Computed values

* Sc6Fe2Tl (No. 71): r²SCAN, with a core hole average Sc 2p3/2 core-electron binding energy (CEBE) in the core-hole approach 398.28 eV, range of Sc 2p3/2 core-level binding energies across sites 0.25 eV